DFT results

Within HSE06, a Ga atom (bonded to 3 N at 1.98 to 2.10 Å and 1 Ga at 2.67 Å; 1.8 Å from the defect's centre; 1.7 Å into the Al0.25Ga0.75N from the interface at the Ga face (0001) of GaN) at an N vacancy (charge -1; 1.0 Å into the Al0.25Ga0.75N from the interface at the Ga face (0001) of GaN) in a stack of Al₀.₂₅Ga₀.₇₅N/GaN(0001) with the Al₀.₂₅Ga₀.₇₅N coherently strained to the substrate (remark: one small model of the interface; the alloy is an ordered stand-in) is found to have an IAO atomic charge of gallium in the electronic ground state of 0.54 e.